W(110), with half a layer of O in threefold hollows (2×1), reaction MoO2Cl2 → MoOCl2* + O* at a full inhibitor layer of aniline (bound by aniline → C6H6N* + ½ H2; 3.5 per nm²), 1.70 nm² cell / r2SCAN+rVV10 (remark: not checked against measurements; the top may be a constrained point on the way into the layer) / saddle-point energy relative to the isolated reactants: 0.17 eV / increase in TS energy caused by the inhibitor, relative to the uninhibited surface, each at its best site: 2.40 eV
amorphous HfO$_{2}$ surface bearing 6.7 OH groups per nm², reaction Hf(NEtMe)4 → HfC12H32N4(H)* (in which the surface's O-H bond parts, with what it took from the surface in brackets; Hf(NEtMe)4 = tetrakis(ethylmethylamido)hafnium) at a full inhibitor layer of ethanol (bound by EtOH + OH* → C2H5O* + H2O; 5.9 per nm²), less one molecule per cell,, 1.19 nm² cell / r2SCAN+rVV10 (remark: not checked against measurements; an unconfirmed saddle; one patch of a glass that a learned potential made) / saddle-point energy relative to the isolated reactants: -0.27 eV / increase in TS energy caused by the inhibitor, relative to the uninhibited surface, each at its best site: 1.34 eV
amorphous SiO2 with 4.1 OH per nm², reaction Ru(tmm)(CO)3 → Ru(tmm)(CO)2* + CO (Ru(tmm)(CO)3 = tricarbonyl(trimethylenemethane)ruthenium) at a full inhibitor layer of 1,3-diisopropylimidazol-2-ylidene (bound by IiPr + H* → C9H17N2*; 0.7 per nm²), 1.45 nm² cell / optB88-vdW//r2SCAN+rVV10 (remark: not checked against measurements; an unconfirmed saddle; one patch of a glass that a learned potential made; the slab has a lower form) / saddle-point energy relative to the isolated reactants: 0.86 eV / activation barrier from the adsorbed state: 1.73 eV / increase in TS energy caused by the inhibitor, relative to the uninhibited surface, each at its best site: 0.15 eV
bare Ru(0001), reaction [C6H5O]* + Ru(tmm)(CO)3 → [C6H5O]Ru(tmm)(CO)2* + CO (Ru(tmm)(CO)3 = tricarbonyl(trimethylenemethane)ruthenium) at a full inhibitor layer of phenol (bound by phenol → C6H5O* + ½ H2; 2.5 per nm²), 1.57 nm² cell / r2SCAN+rVV10 (remark: not checked against measurements) / saddle-point energy relative to the isolated reactants: 1.21 eV / activation barrier from the adsorbed state: 1.83 eV / ΔE$_{rxn}$ (separated reactants → adsorbed products): 0.73 eV / overall reaction energy, separated reactants to separated products: 0.92 eV
clean Mo(110), reaction [C4H9S]* + ZnEt2 → Et* + [C4H9S]ZnEt (ZnEt2 = diethylzinc) at a full inhibitor layer of butanethiol (bound by BuSH → C4H9S* + ½ H2; 5.9 per nm²), 1.54 nm² cell / rev-vdW-DF2//r2SCAN+rVV10 (remark: not checked against measurements; from a constrained structure, not a true saddle; the products lie above the transition state; the top may be a constrained point on the way into the layer) / saddle-point energy relative to the isolated reactants: 2.21 eV
clean Cu(111), reaction Ru(acac)2(CO)2 → Ru(acac)(CO)2* + acac* (Ru(acac)2(CO)2 = bis(acetylacetonato)dicarbonylruthenium) at a full inhibitor layer of aniline (bound by aniline → C6H6N* + ½ H2; 5.4 per nm²), less one molecule per cell,, 1.48 nm² cell / r2SCAN+rVV10 (remark: not checked against measurements; a higher saddle may lie on the way; a surface atom is drawn up, over an unknown barrier; an unconfirmed saddle; the inhibitors move aside, over an unknown barrier) / saddle-point energy relative to the isolated reactants: 2.06 eV / activation barrier from the adsorbed state: 2.62 eV / increase in TS energy caused by the inhibitor, relative to the uninhibited surface, each at its best site: 3.78 eV
pristine TiN(100), reaction Ru(EtCp)(NC4H4) → C11H12NRu* + H* (by C-H scission, on the surface's metal atoms; Ru(EtCp)(NC4H4) = (ethylcyclopentadienyl)(pyrrolyl)ruthenium), 1.16 nm² cell / RPBE//r2SCAN+rVV10 (remark: r2SCAN+rVV10 missed its lab check on barriers; a structure isn't fully relaxed) / saddle-point energy relative to the isolated reactants: 1.90 eV / maximum activation energy from any minimum along the reaction path: 2.01 eV
amorphous MoO$_{3}$, OH coverage 4.1 nm⁻² (native MoOx model), reaction [C2H5O]* + Ru(tmm)(CO)3 → [C2H5O]Ru(tmm)(CO)2* + CO (Ru(tmm)(CO)3 = tricarbonyl(trimethylenemethane)ruthenium) at a full inhibitor layer of ethanol (bound by EtOH + OH* → C2H5O* + H2O; 3.4 per nm²), less one molecule per cell,, 1.46 nm² cell / r2SCAN+rVV10 (remark: not checked against measurements; from a constrained structure, not a true saddle; one patch of a glass that a learned potential made) / saddle-point energy relative to the isolated reactants: 1.23 eV / activation barrier from the adsorbed state: 1.89 eV